DFT-PBEsol run on strontium-doped wurtzite Zn0.67Mg0.33O (8.33% of cation sites), fully relaxed, one Zn28Mg16Sr4O48 SQS, uniform switching through the layered hexagonal (P6_3/mmc) structure (remark: not checked against measurements) finished: switching barrier = 71.0 meV per formula unit, energy of the reversed state relative to the start, with the dopants left in place = 1.0 meV per formula unit, spontaneous polarization (half the charge switched along c) = 77.1 μC/cm²
DFT-r2SCAN run on polar orthorhombic (Pca21) ZrO2 with La on 6.25% of the cation sites, Ge on 3.12% of the cation sites and compensating vacancies on 1.56% of the O sites, stress-free, one quasi-random Zr29La2GeO63 cell, uniform polarization reversal with the polar and spacer layers swapping roles (remark: not checked against measurements; includes an atom's hop to another site) finished: switching barrier = 24.3 meV per formula unit, energy of the reversed state relative to the start, with the dopants left in place = 18.2 meV per formula unit, spontaneous polarization (half the charge switched along c) = 39.5 μC/cm²